DFT results

the reaction CH3NH2* → CH3* + NH2* on Si-terminated hexagonal MoSi2(10-11) by r2SCAN+rVV10//rev-vdW-DF2 (remark: not checked against measurements) -> ΔE of reaction with adsorbates at infinite separation -1.21 eV
clean Si(001)-2x1, reaction SiH2Cl2(g) → SiHCl2* + H* (dissociative adsorption; SiHCl2 goes to the Ge atom and H to the Si atom) at neighbouring atoms of two dimers in one row (bare Si and bare Ge), 2.36 nm² cell by rev-vdW-DF2//r2SCAN+rVV10 (remark: not checked against measurements; the path was followed in a higher electronic state) -> reaction energy with the separated reactants as the zero of energy, to the product -1.53 eV
reaction CO* → C* + O* on Si-terminated NbSi₂(10-12) by r2SCAN+rVV10//rev-vdW-DF2 (remark: not checked against measurements; the surface itself rearranges) -> ΔE of reaction with adsorbates at infinite separation -1.07 eV
the reaction BF* → B* + F* on Mo(110) by r2SCAN+rVV10//rev-vdW-DF2 (remark: not checked against measurements) -> ΔE of reaction with adsorbates at infinite separation 0.20 eV
a-HfO₂ with an OH site density of 6.7 sites/nm², reaction O-H* + AsH3 → O-AsH2* + H2, 1.19 nm² cell by r2SCAN+rVV10 (remark: not checked against measurements; one patch of a glass that a learned potential made) -> reaction energy from the separated reactants to the adsorbed products 0.30 eV, ΔE_rxn (separated reactants → separated products) 0.41 eV, energy required to desorb the gaseous product 0.11 eV
reaction Ru(dmbd)* + O* → Ru(CH3C(CH)C(CH2)CH3)* + OH* on Ru(10-15), dmbd: 2,3-dimethylbutadiene by RPBE//rev-vdW-DF2 (remark: this method puts whole depositions too far uphill) -> ΔE of reaction with adsorbates at infinite separation 0.21 eV
formation of CCCC* and C2* from open-chain C6* on NiAl(110) terminated with both Al and Ni atoms, chain-C6: a chain of bare carbon atoms by rev-vdW-DF2 (remark: not checked against measurements) -> ΔE of reaction with adsorbates at infinite separation 0.22 eV
CH₃C(O)₂CHC(CH₃)O* + O* → CH₃C(O)₂CHC(CH₂)O* + OH* on Rh(211) by RPBE//rev-vdW-DF2 (remark: not checked against measurements) -> ΔE of reaction with adsorbates at infinite separation -0.43 eV
amorphous SiO2 with 4.1 OH per nm², reaction O-H* + HfCp(NMe2)3 → O-Hf(C5H5)(NMe2)2* + HNMe2 (HfCp(NMe2)3 = (cyclopentadienyl)tris(dimethylamido)hafnium) at a full inhibitor layer of butanoic acid (bound by nPrCOOH + OH* → C4H7O2* + H2O; 3.4 per nm²), less one molecule per cell,, 1.45 nm² cell by r2SCAN+rVV10 (remark: not checked against measurements; one patch of a glass that a learned potential made; the separated products may be too high; the slab has a lower form) -> ΔE_rxn (separated reactants → separated products) -1.67 eV
surface decomposition of H₂O* to OH* + H* on the Si termination of NiSi₂(111) by r2SCAN+rVV10//rev-vdW-DF2 (remark: not checked against measurements) -> ΔE of reaction with adsorbates at infinite separation -1.35 eV
dissociation of adsorbed cyclo[CCHCH₂CHCHCHCHCH] into cyclo[CCCH₂CHCHCHCHCH]* and H* on Cu(111) by optB88-vdW//rev-vdW-DF2 (remark: not checked against measurements) -> ΔE of reaction with adsorbates at infinite separation 0.31 eV
otherwise clean Si(001)-2×1 with one Ga atom in the nearest like top site not bonded to the site, reaction H* + H* → H2(g) (recombinative desorption) at the two atoms of one dimer (Si-H and Si-H), 2.36 nm² cell by HSE06-D3(BJ)//r2SCAN+rVV10 (remark: not checked against measurements) -> reaction energy to the separated products 2.06 eV, surface reaction energy excluding product desorption 1.98 eV, energy of desorption of the gaseous product 0.09 eV
the reaction CCC* → C2* + C* on Ir(211) by optB88-vdW//rev-vdW-DF2 (remark: not checked against measurements) -> ΔE of reaction with adsorbates at infinite separation -0.70 eV
the reaction C2H5* → CH3CH* + H* on Ni(111) by optB88-vdW//rev-vdW-DF2 (remark: not checked against measurements) -> ΔE of reaction with adsorbates at infinite separation -0.22 eV
CH₃NH₂* → CH₃* + NH₂* on Ni-terminated δ-Ni₂Si(100) (b < a < c) by RPBE//rev-vdW-DF2 (remark: not checked against measurements) -> ΔE of reaction with adsorbates at infinite separation 0.11 eV
Si(100)-(2×1), with one H on each dimer atom, etch step (*Ge)(*Si)(*SiH)SiH + H(g) → (*Ge)(*Si)SiH2 + *SiH• (H• breaking the Si-Si dimer bond; Ge in place of one of the site's Si neighbours), 1.18 nm² cell by RPBE//r2SCAN+rVV10 (remark: not checked against measurements) -> reaction energy with the separated reactants as the zero of energy -1.09 eV
methylated silica glass (SiCOH) with equal numbers of methyl groups and Si atoms (simulation cell Si₂₂C₂₂O₃₃H₆₆), reaction Si-O + HF → Si-F + H-O of one molecule with one Si-O bond, at one 1.62 Å bond picked as typical, with the attacked Si bonded to 3 O and 1 C, and the leaving O to 2 Si at an angle of 150° to the bond by rev-vdW-DF2 on r2SCAN+rVV10 geometries (remark: the same calculation in r2SCAN+rVV10 missed its lab check on reaction energies; the glass is a bond-switching model) -> reaction energy ΔE referenced to the isolated molecule and the bare glass, negative if favorable -0.42 eV
surface decomposition of HCN* to CH* + N* on the Si termination of Mo₅Si₃(110) by optB88-vdW//rev-vdW-DF2 (remark: not checked against measurements) -> ΔE of reaction with adsorbates at infinite separation -0.79 eV
reaction cyclo[CH2CH2CH2CHCHCH]* → chd* + H* on Al-terminated RuAl(100), chd: 1,3-cyclohexadiene by RPBE//rev-vdW-DF2 (remark: not checked against measurements) -> ΔE of reaction with adsorbates at infinite separation 0.17 eV
the reaction SiI* + H* → HI* + Si* on Si-terminated Mo3Si(110) by RPBE//rev-vdW-DF2 (remark: not checked against measurements) -> ΔE of reaction with adsorbates at infinite separation 0.78 eV
amorphous Si₃N₄ surface with 4.3 NH₂ nm⁻² and 4.3 NH nm⁻², reaction N-H* + SiMe3(NHSiMe3) → N-SiMe3* + SiMe3(NH2) (SiMe3(NHSiMe3) = hexamethyldisilazane), 1.16 nm² cell by optB88-vdW//r2SCAN+rVV10 (remark: not checked against measurements; its edge-sharing tetrahedra may be unusually reactive; one patch of a glass that a learned potential made; the slab has a lower form) -> reaction energy from the separated reactants to the adsorbed products -1.21 eV, ΔE_rxn (separated reactants → separated products) -0.26 eV, energy required to desorb the gaseous product 0.94 eV
conversion of adsorbed Ti(NH₃)I to adsorbed Ti(NH₂)(HI) on the N/Ti-terminated TiN(100) surface by rev-vdW-DF2 (remark: this method puts whole depositions too far uphill) -> ΔE of reaction with adsorbates at infinite separation 1.26 eV
the reaction CH4* → CH3* + H* on Al/Sc-terminated Al3Sc(111) by RPBE//rev-vdW-DF2 (remark: not checked against measurements) -> ΔE of reaction with adsorbates at infinite separation 0.32 eV
the reaction CNH2* → NH2* + C* on Si-terminated C49-TiSi2(021) (axes a < c < b) by rev-vdW-DF2 (remark: not checked against measurements) -> ΔE of reaction with adsorbates at infinite separation -1.57 eV
the reaction Al(N(CH3)2)3I* → Al(N(CH3)2)3* + I* on Al-terminated Al3Ti(110) by RPBE//rev-vdW-DF2 (remark: this method puts whole depositions too far uphill) -> ΔE of reaction with adsorbates at infinite separation -0.67 eV
surface reaction Ti(CH₃)₂(ads) + H(ads) → Ti(CH₃)(ads) + CH₄(ads) on Si-terminated TiSi(210) (lattice parameters b < c < a) by RPBE//rev-vdW-DF2 (remark: this method puts whole depositions too far uphill) -> ΔE of reaction with adsorbates at infinite separation 0.17 eV
surface decomposition of SiBrI* to SiI* + Br* on the Si termination of tetragonal-phase WSi₂(112) by RPBE//rev-vdW-DF2 (remark: not checked against measurements) -> ΔE of reaction with adsorbates at infinite separation -0.48 eV
elementary step AlH₃(N(CH₃)₃)* → AlH₂(N(CH₃)₃)* + H* over the Co(0001) slab by rev-vdW-DF2 (remark: this method puts whole depositions too far uphill) -> ΔE of reaction with adsorbates at infinite separation -0.14 eV
surface reaction Si₃H₈* + Cl* → SiH₃SiH₂SiH₂* + HCl* on the Ru/Si-terminated (110) surface of CsCl-type RuSi by optB88-vdW//rev-vdW-DF2 (remark: not checked against measurements; an adsorbate has partly split) -> ΔE of reaction with adsorbates at infinite separation 0.88 eV
MoOBr₃* dissociation to MoOBr₂* and Br* on the Mo/N termination of β-Mo₂N(001) by rev-vdW-DF2 (remark: this method puts whole depositions too far uphill) -> ΔE of reaction with adsorbates at infinite separation 0.12 eV
bare tetragonal W2N(001), of the β-Mo2N type, reaction aniline → NHPh* + H* (by N-H scission, on the surface's metal atoms), 1.46 nm² cell by r2SCAN+rVV10 (remark: not checked against measurements; the slab has a lower form) -> reaction energy from the separated reactants to the adsorbed products -4.02 eV
reaction Al(C₂H₅)Cl(a) → Al(C₂H₅)(a) + Cl(a) on Al-terminated γ-TiAl(110) by r2SCAN+rVV10//rev-vdW-DF2 (remark: this method puts whole depositions too far uphill; the slab's lower magnetic state isn't used) -> ΔE of reaction with adsorbates at infinite separation 0.17 eV